- non-crystalline Ga-Zn oxide of metal composition Ga:Zn = 2:1, O atom (bonded to 2 Ga and 1 Zn; 2.77 Å from the defect) at an O vacancy holding two H (charge +2; as one H on metal and a hydroxyl; the missing O was bonded to 2 Ga and 2 Zn; nearest metals Ga at 1.9 Å, Zn at 1.9 Å, Ga at 2.4 Å, Zn at 2.5 Å and Zn at 3.3 Å): LAK on r²SCAN geometries (remark: such values missed their lab check; a learned potential made the glass) ¹⁷O quadrupole coupling C_Q (eQV_zz/h) 5.14 MHz